{"formula": "single oxygen vacancy flanked by 2 N that substitute for 2 O, near the interface of amorphous SiO2 on amorphous InGaZnO4", "case": "1.3 Å from interface 1 on the amorphous InGaZnO4 side", "xc": "HSE06", "remark": "one site in one model; the defect moves or rebonds away from this site", "net spin magnetic moment in charge state +3 [Bohr magnetons]": 1, "largest atomic Hirshfeld spin population, on N, charge state +3 [Bohr magnetons]": 0.69}
{"formula": "H interstitial near the SiO2–Si(110) interface", "case": "depth 0.0 Å in Si (interface 2), bonded to 1 O in charge state +1 and to 1 Si in charge state -1", "xc": "HSE06", "remark": "one site in one model", "net spin magnetic moment in charge state -1 [Bohr magnetons]": 0.00, "d_min of the H atom (bond to Si, q = -1) [angstrom]": 1.519, "atomic charge of H in the intrinsic atomic orbital basis, charge state -1 [e]": -0.17}
{"formula": "O vacancy near the interface of SiO2 on the polar faces of 4H-SiC", "case": "3.1 Å into the amorphous SiO2 from interface 1, the Si face (0001) of 4H-SiC against SiO2, site bonded to 2 Si", "xc": "HSE06", "remark": "one site in one model", "net spin magnetic moment in charge state 0 [Bohr magnetons]": 0.00, "closest Si–Si distance across the vacancy at charge 0 [angstrom]": 2.48}
{"formula": "Sn-for-S substitution in a freestanding 2H-phase WS2 monolayer", "xc": "HSE06", "remark": "such sites, shapes and spins missed their lab check", "total spin magnetisation (q = +1) [Bohr magnetons]": 1, "nearest-neighbor Sn–W distance in charge state +1 [angstrom]": 3.06, "Bader partial charge on the Sn atom, cell charge +1 [e]": 0.68, "total spin magnetisation (q = 0) [Bohr magnetons]": 2, "nearest-neighbor Sn–W distance in charge state 0 [angstrom]": 2.98, "Bader partial charge on the Sn atom, cell charge 0 [e]": 0.53}
{"formula": "an O vacancy with added N near the interface of amorphous Al2O3 on amorphous In3GaZn2O8", "case": "0.4 Å into the amorphous In3GaZn2O8 from interface 1", "xc": "HSE06", "remark": "one site in one model", "net spin magnetic moment in charge state 0 [Bohr magnetons]": 1, "d_min of the N atom (bond to Ga, q = 0) [angstrom]": 1.911, "atomic charge of N in the intrinsic atomic orbital basis, charge state 0 [e]": -0.87, "largest atomic Hirshfeld spin population, on N, charge state 0 [Bohr magnetons]": 0.79}
{"formula": "V_O with added N near the a-Al2O3/a-InGaZnO4 interface", "case": "1.5 Å from interface 1 on the amorphous InGaZnO4 side", "xc": "HSE06", "remark": "one site in one model", "net spin magnetic moment in charge state +2 [Bohr magnetons]": 1, "d_min of the N atom (bond to O, q = +2) [angstrom]": 1.369, "atomic charge of N in the intrinsic atomic orbital basis, charge state +2 [e]": -0.27, "largest atomic Hirshfeld spin population, on N, charge state +2 [Bohr magnetons]": 0.67}
{"formula": "interstitial H near the interface of amorphous Al2O3 on amorphous InGaZn4O7", "case": "1.2 Å into the amorphous InGaZn4O7 from interface 1, bonded to 1 O at charge +1, bonded to 1 In at charge -1", "xc": "HSE06", "remark": "one site in one model; its depth differs with its charge", "net spin magnetic moment in charge state +1 [Bohr magnetons]": 0.00, "d_min of the H atom (bond to O, q = +1) [angstrom]": 0.971, "atomic charge of H in the intrinsic atomic orbital basis, charge state +1 [e]": 0.38}
{"formula": "an O vacancy with 2 N in place of 2 O beside it near the interface of amorphous Al2O3 on bixbyite In2O3(001)", "case": "0.0 Å into the bixbyite In2O3 from interface 1", "xc": "HSE06", "remark": "one site in one model; the defect moves or rebonds away from this site", "net spin magnetic moment in charge state 0 [Bohr magnetons]": 0.00}